Simulation summary

Ca2InGaTe5 (Cmc21)
functional: r2SCAN+rVV10
electron effective mass: 0.73 m0